DFT results

compound & symmetry & case & method & result \\
\hline
C12H12IN3O & P-1 & - & r2SCAN+rVV10 & quadrupole coupling size (I) 1936 MHz; highest NQR line (I) 581 MHz \\
CaIrInGa & C2/m & - & r²SCAN & bulk modulus 71 GPa \\
K4Sm3NpS8 & R-3m & - & r2SCAN+rVV10 & nearest neighbours (Sm–S) 2.81 Å; nearest neighbours (Np–S) 2.83 Å; nearest neighbours (K–S) 3.18 Å \\
SrNiRhCu & R3m & - & r²SCAN & quadrupole coupling size (Ni) 26.5 MHz; highest NQR line (Ni) 13.2 MHz; field gradient Vzz (Rh) -1.80 ×10²¹ V/m²; field gradient's asymmetry (Rh) 0.00; field gradient Vzz (Cu) 5.58 ×10²¹ V/m²; field gradient's asymmetry (Cu) 0.00 \\
V5Ru2 & C2/m & - & r²SCAN & mean Bader charge (V) 0.57 e; mean Bader charge (Ru) -1.42 e \\
Tl3Re2NBr10 & I4/mmm & - & r2SCAN+rVV10 & distance to the next valence band of its spin 0.00 eV \\
CsTlRuF6 & Imm2 & - & HSE06 & calculated least direct gap 2.53 eV \\
ZrNi9Al2 & P4/mmm & - & r²SCAN & width of hyperbolic range 0.00 eV; mean interband ε2 from 800 to 2500 nm 47 \\
Ba5Mg4In & P4/mmm & - & r²SCAN & unscreened plasma energy of free electrons 3.23 eV; least unscreened plasma energy over polarisations 2.55 eV; lowest plasmon 8.50 eV; plasmonic quality −ε1/ε2 at 633 nm 0.23; sunlight absorbed by an opaque piece 41 %; daylight through a 10 nm film 36 % \\
YSc2RhGa3Ge2 & Amm2 & - & r²SCAN & electrons per atom (filled shells, Ge 4p) 3.1; band centre from the Fermi level (filled shells, Ge 4p) -3.41 eV \\
ordered La2Mg0.5Zn0.5 & P4/mmm & - & r²SCAN & mean Bader basin volume (La) 33.2 Å³; mean Bader basin volume (Mg) 30.0 Å³; mean Bader basin volume (Zn) 29.5 Å³ \\
K2As & R-3m & - & r2SCAN+rVV10 & electron mass (in the ab plane) 0.22 m_e; electron mass (along c) 0.44 m_e \\
CuRuI6 & C2/m & - & r2SCAN+U+rVV10 & electrons per atom (filled shells, Cu 3d) 9.7; band centre from the Fermi level (filled shells, Cu 3d) -3.24 eV; electrons per atom (filled shells, Ru 4d) 6.9; band centre from the Fermi level (filled shells, Ru 4d) -2.59 eV; electrons per atom (filled shells, I 5p) 5.1; band centre from the Fermi level (filled shells, I 5p) -2.33 eV \\
C38H30Cl2O2P2Ru & P-1 & 99Ru Mössbauer spectrum & r2SCAN+rVV10 & isomer shift against Ru metal (Ru) -0.28 mm/s; quadrupole coupling (Ru) 1.12 mm/s; field gradient Vzz (Ru) 14.4 ×10²¹ V/m²; field gradient's asymmetry (Ru) 0.56 \\
K9Eu3Si12O32F2 & P-1 & - & r²SCAN & magnetic moment 0.10 μB per atom \\
Y5Pt2O12 & C2/m & - & r²SCAN & bulk modulus 161 GPa \\
Sc3ZrRu2 & P4/mmm & - & r²SCAN & volume 18.9 Å³ per atom \\
Ca2Au3Zn4Ga & P-4m2 & - & r²SCAN & states at the Fermi level per eV per atom of its element (Ca 3d) 0.57; states at the Fermi level per eV per atom of its element (Au 5d) 0.074; states at the Fermi level per eV per atom of its element (Zn 3d) 0.008; states at the Fermi level per eV per atom of its element (Ga 4s) 0.059; states at the Fermi level per eV per atom of its element (Ga 4p) 0.65 \\
MnFe3B4 & Pm & - & r²SCAN & elastic constant (C11) 413 GPa; elastic constant (C12) 86.6 GPa; elastic constant (C13) 102 GPa; elastic constant (C22) 496 GPa; elastic constant (C23) 147 GPa; elastic constant (C33) 379 GPa \\
Hf2RuAl3 & P63/mmc & - & r²SCAN & log moment slope with log volume 2.01; hydrostatic bulk modulus 155 GPa \\
BaMg2Cu2 & C2/m & - & r²SCAN & nearest neighbours (Cu–Cu) 2.52 Å; nearest neighbours (Mg–Cu) 2.72 Å; nearest neighbours (Ba–Cu) 3.15 Å \\
LaRh3GeB & Cmcm & - & r²SCAN & states at the Fermi level per eV per atom of its element (La 5d) 0.31; states at the Fermi level per eV per atom of its element (La 4f) 0.052; states at the Fermi level per eV per atom of its element (Rh 4d) 0.23; states at the Fermi level per eV per atom of its element (Ge 4s) 0.013; states at the Fermi level per eV per atom of its element (Ge 4p) 0.26; states at the Fermi level per eV per atom of its element (B 2p) 0.16 \\
AgCu2SbTe4 & I-42m & - & r2SCAN+rVV10 & interband ε2 (0.5 eV) 25; interband ε2 (0.75 eV) 27; interband ε2 (1 eV) 13; interband ε2 (1.25 eV) 7.3; interband ε2 (1.5 eV) 5.7; interband ε2 (2 eV) 14 \\
Rb3ThBr7 & Cm & - & r2SCAN+rVV10 & mean Bader charge (Rb) 0.86 e; mean Bader charge (Th) 2.48 e; mean Bader charge (Br) -0.72 e \\
Cu3Au2Ge & Cmmm & - & r²SCAN & states at Fermi level with spin-orbit coupling 0.29 per eV per atom \\
Mg3In2Sn4 & C2/m & - & r²SCAN & mean Bader basin volume (Mg) 8.4 Å³; mean Bader basin volume (In) 28.9 Å³; mean Bader basin volume (Sn) 34.7 Å³ \\
HfCuZn2 & Cmcm & - & r²SCAN & interband ε2 (0.5 eV) 47; interband ε2 (0.75 eV) 35; interband ε2 (1 eV) 33; interband ε2 (1.25 eV) 33; interband ε2 (1.5 eV) 29; interband ε2 (2 eV) 20 \\
Rb2NaPu3O12 & R-3m & - & r2SCAN shifted to the HSE06 gap & refractive index at 589 nm (across c) 2.44; refractive index at 589 nm (along c) 2.07 \\
C15H9BrMnN3O3 & P-1 & - & r2SCAN+rVV10 & electron mass (at 7° from a) 3.8 m_e; electron mass (at 16° from [01−1]) 10 m_e; electron mass (at 23° from [111]) 21 m_e \\
Ba2Zn5Si & Cmcm & - & r²SCAN & mean Bader charge (Ba) 1.17 e; mean Bader charge (Zn) -0.27 e; mean Bader charge (Si) -1.02 e \\
Cu5Ag4 & I4/mmm & - & r²SCAN & volume 14.1 Å³ per atom \\
Ca2Pd4AlSi3 & P-4m2 & - & r²SCAN & colour CIELAB (L*) 83; colour CIELAB (a*) 2; colour CIELAB (b*) 6; colour CIELAB (C*) 6 \\